1. AcGaO3 (R-3c): DFT-r2SCAN density 9.30 g/cm³, energy above competing phases -46 meV/atom, cohesive energy 5.94 eV/atom
2. Hg3 I1 O1 (#2): r2SCAN+rVV10 density 8.67 g/cm³, energy above competing phases 30 meV/atom, cohesive energy 1.58 eV/atom
3. Na2HgO2 (sodium mercury oxide) (#139): G0W0 with spin-orbit coupling theoretical band gap 3.3 eV
4. Cl1 Ga1 S1 (#31): vdW-DF3-opt2 volume 23 Å³/atom
5. CaPb3Br8 (Pm-3m): r2SCAN+rVV10 volume 32 Å³/atom
6. Sc3NiC4 (Immm): r2SCAN+rVV10, from the Fermi surface mean plasma frequency 2.65 eV
7. intermetallic Cu5Al (#189): DFT-PBEsol phonon-limited resistivity at 300 K 4 μΩ cm
8. C1 N1 Ta1 Ti1 (#160): DFT-r2SCAN volume 10 Å³/atom